Computed values

When an F atom (bonded to Hf of the surface; accepting an H bond from N; one of 2 alike) of reacted ClF3 (split into ClF (with no bond to the surface) and 2 × F (on Hf)) on aminated m-HfO2(001) surface with bridging NH2 and bridging OH coverages of 3.8 and 3.8 nm⁻², respectively (θ = 0.95 nm⁻²) is calculated with HSE06 ΔSCF on r2SCAN+rVV10 geometries (remark: its lab check passed, but had no case like this; the surface is metastable, as it has a lower form; other products may be lower), the F 1s binding energy (referenced to the vacuum level of the adsorbate-free surface, calibrated to one measured line) is 687.94 eV.